DFT results

PbHg2Te3 (P-3m1) by DFT (PBEsol) (remark: without LO-TO splitting) -> highest-frequency Γ mode without LO–TO splitting 108 cm-1
Nb2AlMo (Fm-3m) by DFT (r2SCAN) (remark: without LO-TO splitting) -> highest-frequency Γ mode without LO–TO splitting 323 cm-1
Rb3ReO4 (Imm2) by DFT (PBEsol) (remark: without LO-TO splitting) -> highest-frequency Γ mode without LO–TO splitting 860 cm-1
LaRe2B2 (I4/mmm) by PET-OMat-S (machine-learned potential) (remark: without LO-TO splitting) -> highest-frequency Γ mode without LO–TO splitting 629 cm-1
SrMg6Zn4 (P-6m2) by MACE-MPA-0 (machine-learned potential) (remark: without LO-TO splitting) -> highest-frequency Γ mode without LO–TO splitting 240 cm-1
Fe3B2 (P4/mbm) by DFT (PBEsol) (remark: without LO-TO splitting) -> highest-frequency Γ mode without LO–TO splitting 703 cm-1
RuAuCd2In2 (P4/mmm) by MACE-MPA-0 (machine-learned potential) (remark: without LO-TO splitting) -> highest-frequency Γ mode without LO–TO splitting 175 cm-1
Ba2ScTaO6 (Pmm2) by MACE-MPA-0+D3(BJ) (machine-learned potential) (remark: without LO-TO splitting) -> highest-frequency Γ mode without LO–TO splitting 749 cm-1
LiScTaCoCu2Al3 (Pm) by PET-OMat-S (machine-learned potential) (remark: without LO-TO splitting) -> highest-frequency Γ mode without LO–TO splitting 381 cm-1
HgZn5S5Se (P3m1) by DFT (PBEsol) (remark: without LO-TO splitting) -> highest-frequency Γ mode without LO–TO splitting 339 cm-1
Sc3Fe2Co6Ni (R-3m) by PET-OMat-S (machine-learned potential) (remark: without LO-TO splitting) -> highest-frequency Γ mode without LO–TO splitting 322 cm-1
MgIrNiGa (F-43m) by DFT (LDA) (remark: without LO-TO splitting) -> highest-frequency Γ mode without LO–TO splitting 345 cm-1